Calculations on Ca2Ni4SnSi (space group P-3m1) with DFT (r2SCAN) yield a CIELAB lightness L* of 73, an a* value of 3, a b* value of -5 and a C* value in CIELAB color space of 6.